amorphous InGaZnO4, Zn atom (bonded to 5 O; to 6 O without the defect; 3.80 Å from the defect) at interstitial H (charge +1; as a hydroxyl; nearest metals Zn at 2.5 Å, In at 2.6 Å, Ga at 3.0 Å, In at 3.0 Å and In at 3.2 Å) / r²SCAN (remark: such values missed their lab check; a learned potential made the glass; includes a lasting rearrangement of the glass) / quadrupole coupling C_Q of ⁶⁷Zn: 20.5 MHz / field-gradient asymmetry η: 0.86